HSE predicts that near-interface B_C in SiO2/4H-SiC (polar faces) (1.3 Å into the 4H-SiC from interface 1, the Si face, (0001), of 4H-SiC against SiO2, at a site bonded to 4 Si) (remark: one site in one model; includes a wider rearrangement of the stack; this method missed its lab check) has an effective correlation energy U for defect charge q = 0 of 1.51 eV.